r2SCAN gives Cu in an interstitial site at the P core of the perfect 60° dislocation in InP (F-43m, No. 216) (Burgers vector 1/2⟨110⟩, line along ⟨110⟩, glide plane (111), core structure: glide set, with a 5/7 ring and a single period, one defect per 16.7 Å of line) a nearest-neighbor distance of Cu in bulk, q = +1 of 2.38 Å and a q_Löwdin(Cu), bulk, defect charge +1 of 0.81 e.

HSE06 predicts that Ca on B's site in zinc-blende BP (F-43m) (remark: not checked against measurements) has a zero-phonon line energy E_ZPL for capture of a hole by the defect with charge -1 of 1.42 eV, a reorganisation energy λ for hole capture by a centre of charge -1 of 0.16 eV, a mean phonon energy ħω for hole capture at q = -1 of 53 meV, a lower limit on the Huang–Rhys factor for hole capture by a center of charge -1 of 3.1, a classical nonradiative hole-trapping barrier (defect charge -1 before capture) of 2.40 eV and a PL peak position for radiative hole capture by the -1 charge state of 1.25 eV.

HSE06 gives the Sn_Zn defect in ordered Mg0.5Zn0.5Se (P-4m2, No. 115) (chemically ordered alloy) a q_max (stable charge states) of 2 e and a minimum stable charge q_min of 0.00 e.

PBEsol ΔSCF on r²SCAN+rVV10 geometries predicts that a C atom (bonded to 2 C and S, and to Co of the surface) of intact adsorbed PhSH on Co(0001) (clean surface) (adsorption density 1.19 nm⁻²) (remark: not checked against measurements; at best metastable, as a reacted form is lower) has a core-level C 1s binding-energy shift (relative to C bonded to 2 C and S in gaseous PhSH, after adding the adsorbate-free surface's work function) of -1.18 eV.

PBEsol on HSE06 geometries predicts that the (Cd_Ga + Mg_Ga) complex in GaP (charge -1, spin 1/2, about Cs symmetry, nucleus: P with 3 Ga at 2.33 to 2.35 Å and 1 Mg at 2.48 Å, 3.89 Å from the atom with the most spin) has a spin-up minus spin-down electron count in the atom's Voronoi cell of 0.067 electrons.

rev-vdW-DF2 gives the step SiH2CH3* → CH3* + SiH2* on the tetragonal polymorph of MoSi2, (110) facet, Mo/Si-terminated a d(C–Si) at the transition state for the bond being cleaved of 2.46 Å, an imaginary frequency of the transition state (magnitude, rigid slab) of 176 cm-1, a q_ads(TS), net Bader charge of -0.35 e and a ZPE correction to Ea,fwd of -0.04 eV.

HSE06 ΔSCF on r²SCAN geometries gives C on O's site next to La on Hf's site in monoclinic HfO2 (P21/c) (charge +3, on the O site with 3 Hf at 2.04 to 2.14 Å, atom: Hf with 6 O at 2.07 to 2.22 Å and 1 C at 2.38 Å, 2.2 Å from the defect) (remark: such values missed their lab check, which had only other elements; the frozen core may make Hf's shifts 10 to 20% too large) a Hf 4f binding energy shift with respect to the pristine bulk of 0.56 eV.

r²SCAN + one-dimensional multiphonon theory with HSE06 coupling predicts that the Tc_Ti defect in rutile TiO2 (P42/mnm, No. 136) (total magnetic moment 1 μB for q = +2 and 2 μB for q = +1) (remark: depends on the cell's size; the host also self-traps holes; from an extrapolated curve; depends on where the coupling is taken; such values missed their lab check badly, and real capture can be far faster) has a σp(T = 300 K) for direct multiphonon capture of a hole at a defect of charge +1 of 2.1e-15 cm².